* C2H9N11O8 [C2/c], at 1 gigapascals: r²SCAN+D3(BJ) volume change -3.799 %